Calculated properties

Compound	Space group	Functional	Enthalpy of formation [eV/atom]
triclinic C₁₂H₂₂N₄O₁₀	P1̄	r2SCAN+rVV10	-0.6
Hf2Mn17	P1	r2SCAN meta-GGA	0.0